DFT results

At the LDA level, ordered GeSe₀.₅Te₀.₅ (R3m) (+3% uniaxial deformation along [1-100], cell otherwise fixed) shows a lowest optical phonon frequency at Γ (imaginary shown as negative) of 54.69 cm-1.